DFT results

* amorphous InGaZnO4, Ga atom (bonded to 4 O; 2.65 Å from the defect) at interstitial H (charge +1; as a hydroxyl; nearest metals Zn at 2.3 Å, Ga at 2.5 Å, Zn at 2.6 Å, Ga at 2.7 Å and Zn at 3.4 Å): LAK on r²SCAN geometries (remark: such values missed their lab check; a learned potential made the glass) quadrupole coupling C_Q of ⁷¹Ga 20.1 MHz